Computed values

Calculations on orthorhombic K2InBr3 (Cmcm) with vdW-DF-cx yield a ΔEf of -1.40 eV per atom.
Calculations on orthorhombic CaCl2 (Cmmm) with hybrid DFT (HSE06) yield a ΔEf of -2.50 eV per atom. In experiments on CaCl2 (CaCl2 type, Pnnm), the formation enthalpy is -2.75 eV/atom.
With hybrid DFT (HSE06), we obtain for K2SrNb2O7 (I4/mmm) a ΔEf of -2.71 eV per atom.
Calculations on triclinic SrS4O13 (P1) with r²SCAN+rVV10 yield a ΔEf of -1.61 eV per atom.
Calculations on cubic ScTaOs2 (Fm-3m) with DFT (PBEsol) yield a ΔEf of -0.51 eV per atom.
With DFT (r2SCAN), we obtain for orthorhombic CrNbO4 (Cmmm) a ΔEf of -2.68 eV per atom.
Calculations on HfTiMoB2 (Amm2) with DFT (r2SCAN) yield a ΔEf of -0.63 eV per atom.
With DFT (PBEsol), we obtain for SnNb2CCl2 (P-3m1) a ΔEf of -0.90 eV per atom.
Calculations on rhombohedral Cs3Tl5 (R3m) with r²SCAN+rVV10 yield a ΔEf of -0.11 eV per atom.
With r²SCAN+rVV10, we obtain for CdSb7As (Cm) (no spin) a ΔEf of 0.05 eV per atom.
Calculations on rhombohedral K2Ge(OH)6 (R-3) with DFT (r2SCAN) yield a ΔEf of -1.44 eV per atom.
With DFT (r2SCAN), we obtain for tetragonal RaAg2 (I41/amd) a ΔEf of -0.22 eV per atom.